First-principles data

YAl2Ga6 in P6/mmm; TM (remark: doubtful: it includes the strain energy of another functional's geometry); E_form -0.1 eV/atom
TeAsI in P2_1/m; HSE06+D3; cell parameter a 7.019 Å; cell length b 4.031 Å; cell length c 7.050 Å; density 5.488 g/cm^3; mean nearest-neighbour distance 2.800 Å; conventional unit-cell parameter β 92.01 deg
RuRhNiIr in Cmm2; PET-OMat-S (machine-learned potential) (remark: without LO-TO splitting); highest-frequency Γ mode without LO–TO splitting 235 1/cm
TiWCSi in R3m, -1.2% (0001) biaxial strain; PET-MAD-S 1.6 (machine-learned potential); cell volume per atom 13 Å³ per atom
ordered Al0.5Ga0.5Ni3 in P4/mmm; HSE06; calculated energy gap 0.0 eV
HfNb2P in Cmcm, at a pressure of 20 GPa; r²SCAN; longest Hf–X distance (X = first-shell neighbor) 3.392 Å; volume strain εV -8.761 %
Sr3TiPbO7 in I4mm; HSE06; calculated minimum direct energy gap 3.326 eV; orientationally averaged effective hole mass (harmonic average) 0.520 m_e
Fe6GaSn in P-6m2; N12; E_form -0.1 eV/atom
SrLa2SnO6 in R-3; PBEsol; frequency of the lowest Γ-point optical mode (negative values denote imaginary frequencies) 114.7 1/cm
MgHgMn2Te4 in R3m; HSE06 (remark: not the ground state); calculated energy gap 1.2 eV
ordered SnS1.5Se0.5 in P-1, -2.4% (001) biaxial strain; rev-vdW-DF2; cell volume per atom 23 Å³ per atom
ordered Pb2ZnS1.5Te1.5 in P3m1, at a pressure of 3 GPa; SevenNet-0 (machine-learned potential); cell volume per atom 32 Å³ per atom
Pt2Ga5 in R-3m; BEEF-vdW; calculated energy gap 0.0 eV
ordered ZnS0.6Se0.4 in Cm; r²SCAN; me* 0.16 m_e
PbGeSeO6 in P312, at the lattice parameters of PbGeTeO6; r²SCAN; mean nearest-neighbour distance 1.939 Å; ⟨dNN⟩ (Se site, 6-fold coordination) 1.844 Å
SrMnWO6 in P312; PBEsol+DMFT; calculated energy gap 2.3 eV